{"compound": "amorphous W46Ta29N15Co10", "method": "r2SCAN", "remark": "a learned potential made the glass", "harmonic cV at 500 K [kJ/(kg K)]": 0.165, "harmonic cV at 600 K [kJ/(kg K)]": 0.167}
{"compound": "Fe56Hf18Si16Ta10 metallic glass", "method": "r2SCAN", "remark": "a learned potential made the glass", "harmonic cV at 100 K [kJ/(kg K)]": 0.168, "harmonic cV at 150 K [kJ/(kg K)]": 0.218, "harmonic cV at 200 K [kJ/(kg K)]": 0.244, "harmonic cV at 250 K [kJ/(kg K)]": 0.258, "harmonic cV at room temperature [kJ/(kg K)]": 0.267, "harmonic cV at 400 K [kJ/(kg K)]": 0.276}